Computed values

According to r²SCAN, the (110) surface of orthorhombic tridymite (SiO2) (C222_1) (13.2 Å film) has a surface formation energy of 2.0 J m⁻². When SiO2 (phase not stated) is measured, the mean surface energy is 0.287 J/m².
According to GGA-PBE, the (100) surface of ordered GaAs0.6Sb0.4 (C2) (9.4 Å film) has a surface formation energy of 0.7 J m⁻².